Simulation summary

- Σ41 (540)[001] symmetric tilt grain boundary in fcc Al: r2SCAN + Landauer transport (remark: this method missed its lab check) specific resistance 0.296 fΩ m², mean probability of electron backscattering at the interface 28.8 %, area-normalised Landauer conductance, G/A 0.9749 ×10¹⁵ S/m²
- pristine W(110) after an uptake of 28.3 H atoms nm⁻², recoil ejection of H from the surface, kick along the outward normal to the H atom, which has 1 H-W bond to the surface and is outermost, 0.85 nm² cell at 0 K: r2SCAN molecular dynamics (remark: this method missed its lab check on differences between elements' cohesive energies; from the kinematics of one elastic head-on hit from behind, so not a sputtering threshold) min. He ion impact energy for threshold recoil 3.88 eV, min. Ne ion impact energy for threshold recoil 13.8 eV, min. Ar ion impact energy for threshold recoil 26.0 eV, min. Kr ion impact energy for threshold recoil 53.1 eV, min. Xe ion impact energy for threshold recoil 82.5 eV, electron beam energy at the knock-on threshold 1.15 keV
- parallel bilayer of PtSe2 on GaSe in AbbA AbC stacking, sites lettered from the bottom, anions in capitals, strained to a common lattice: DFT (LDA) (remark: not checked against measurements) ΔE relative to the AbbA BcA configuration 79.88 meV per unit cell, interlayer spacing d (between the facing atomic planes) 3.749 Å, electrostatic potential of the top vacuum region relative to the bottom one -84.7 mV
- InGaZnO4 quenched into the amorphous state at 3 K ps⁻¹, O atom (bonded to 2 In and 2 Zn; 3.67 Å from the defect) at interstitial H (charge -1; as a hydroxyl; nearest metals Ga at 2.3 Å, Zn at 2.5 Å, Zn at 2.6 Å, In at 3.0 Å and Zn at 3.1 Å): HSE06 on r2SCAN geometries (remark: such values missed their lab check; a learned potential made the glass; it may ionize in a larger cell; metals trap two of the electrons, and in HSE06 such forms are almost never as stable as charge +1) ¹⁷O NMR quadrupolar coupling parameter C_Q -2.38 MHz
- N_O defect in a-In-Ga-Zn-O with a cation ratio of In:Ga:Zn = 2:3:1, at an O site originally bonded to Ga at 1.81 Å, Ga at 1.87 Å, In at 2.25 Å: DD-PBE0 (remark: a learned potential made the glass; not checked against measurements, and a related check on crystals missed; a single hole may be bound too weakly; one site in one model) donor ionization energy (1+/0) 1.43 eV, trap depth E_c − E_t (0/1-) 1.78 eV, trap level E_t − E_v (1+/0) 2.18 eV, acceptor ionization energy (0/1-) 1.83 eV
- OH-terminated amorphous SiO2 (4.1 OH nm⁻²), reaction O-H* + HfCp2Cl2 → O-Hf(C5H5)2Cl* + HCl (HfCp2Cl2 = dichlorobis(cyclopentadienyl)hafnium) at a full inhibitor layer of bis(dimethylamino)dimethylsilane (bound by SiMe2(NMe2)2 + H* → SiC4H12N* + C2H7N; 2.1 per nm²), 1.45 nm² cell: HSE06-D3(BJ)//r2SCAN+rVV10 (remark: not checked against measurements; one patch of a glass that a learned potential made; the slab has a lower form) ΔE, separated reactants → adsorbed products 0.95 eV, overall reaction energy, separated reactants to separated products 1.10 eV
- Σ3 (55-1)/(117) asymmetric tilt grain boundary about [1-10] in RhAl (CsCl structure): RPBE (remark: not checked against measurements) work of separation, W_sep 2.82 J m-2
- atomic chlorine on hydrogen-terminated silicon (100) (2×1) with one hydrogen per dimer atom, coverage 0.85 per nm²: ωB97M-V//r2SCAN+rVV10 (remark: not checked against measurements; a bond of the surface opens) adsorption energy, defined as E(adsorbate/surface) − E(surface) − E(free adsorbate) -1.90 eV, adsorption energy referenced to half a gas-phase Cl2 molecule -0.65 eV
- tantalum carbide (TaC) [Fm-3m], B trapped at a vacancy of Ta, B next to 3 C, including the vacancy's formation, B taken from B2H6 with release of H2, removed Ta referred to the pure element: PBEsol on rescaled r2SCAN geometries (remark: not checked against measurements) heat of solution without zero-point correction 4.48 eV, impurity solution energy after r2SCAN zero-point correction 4.16 eV
- the fourth transition state in the aqueous cleavage of the Nb-N bond of NbO(OH)2-NHNbO(OH)2 (a cluster model of the oxidised surface of a nitride of Nb) by H3PO4, 3 further explicit waters, etchant at 1 mol/L, a path on which the metal first binds the new group; at this point: Nb-N breaks: ωB97M-V/SMD//B3LYP-D4 WBI of the Nb–N bond to the leaving group 0.06, q_IAO(central Nb) 1.84 e, IAO-derived partial atomic charge on the N being displaced -0.90 e
- NiAl (110), bare, reaction MoO2Cl2 → MoO2Cl* + Cl*, 0.92 nm² cell: r2SCAN+rVV10 (remark: this method missed its lab check on barriers; a higher saddle may lie on the way; a structure isn't fully relaxed) E_a from the adsorbed state 0.15 eV
- amorphous Ga-Zn mixed oxide with a molar Ga-to-Zn ratio of 5:1, O atom (bonded to 3 Ga; 2.55 Å from the defect) at an O vacancy holding one H (charge -1; as H on metal; the missing O was bonded to 3 Ga; nearest metals Ga at 1.6 Å, Ga at 1.8 Å, Ga at 2.1 Å, Ga at 3.4 Å and Ga at 3.4 Å): HSE06 on r2SCAN geometries (remark: such values missed their lab check; a learned potential made the glass; metals trap two of the electrons, and in HSE06 such forms are almost never as stable as charge +1) ¹⁷O NMR quadrupolar coupling parameter C_Q 6.43 MHz